DFT results

r2SCAN+rVV10 gives Y8Ge3Te5 (space group R-3m) a wavelength (dip in reflectance) of 430 nm and a reflectance (dip in reflectance) of 30 %.
r2SCAN+rVV10 gives ZnCaAsI (space group R-3m) a theoretical least direct gap with spin-orbit coupling of 0.93 eV.
r2SCAN+rVV10 predicts that InAlP2Se8 (space group P222) has an electrons per atom (filled shells, In 5s) of 1.0, a band centre from the valence band top (filled shells, In 5s) of -5.84 eV, an electrons per atom (filled shells, In 5p) of 1.6, an electrons per atom (filled shells, Al 3p) of 1.6, an electrons per atom (filled shells, P 3p) of 2.9 and an electrons per atom (filled shells, Se 4p) of 4.4.
r2SCAN+rVV10 predicts that La8SiTe4S3 (space group R-3m) has a plasma frequency of 2.70 eV, a rms Fermi velocity of 4.28 ×10⁵ m/s, a resistivity times mean free path of 30.9 ×10⁻¹⁶ Ω m², a lowest plasma frequency of 1.96 eV, a highest plasma frequency of 3.00 eV and a resistivity times mean free path along best axis of 25.7 ×10⁻¹⁶ Ω m².
r2SCAN+rVV10 gives Ba2ZnSe3 (space group Pnma) a bulk over shear modulus of 1.74, a longitudinal sound speed of 3.71 km/s, a transverse sound speed of 2.12 km/s, a mean sound speed of 2.35 km/s, a Debye temperature of 227 K and a minimum lattice thermal conductivity of 0.46 W/(m K).
DFT-r2SCAN gives lithium neodymium erbium selenide (Li3NdEr2Se6) (space group C2/m) a formation energy of -1.9 eV per atom.
DFT-r2SCAN predicts that MgPd4Bi (space group C2/m) has a resistivity times mean free path along worst axis of 14.2 ×10⁻¹⁶ Ω m².
DFT-r2SCAN predicts that calcium hafnium hydride (Ca2HfH8) (space group Imm2) has an electron density of states mass of 1.5 m_e, an effective density of conduction states at 300 K of 4.7e+19 per cm³, a distance to the next conduction band of 1.24 eV, a hole mass of 0.99 m_e, a hole density of states mass of 3.8 m_e and an effective density of valence states at 300 K of 1.8e+20 per cm³.
DFT-r2SCAN predicts that SrReH9 (space group P63/mmc) has an electron effective mass of 1.50 electron masses.
r2SCAN+rVV10 predicts that C11H12NO5P (space group P21) has a volume of 9 Å³ per atom.
DFT-r2SCAN predicts that CaSbF5 (space group P21/c) has an elastic constant (C46) of 4.1 GPa.
DFT-r2SCAN predicts that NbCo9Al2 intermetallic (space group P4/mmm) has a states at the Fermi level per eV per atom of its element (Nb 4d) of 1.09, a states at the Fermi level per eV per atom of its element (Co 3d) of 0.55 and a states at the Fermi level per eV per atom of its element (Al 3p) of 0.30.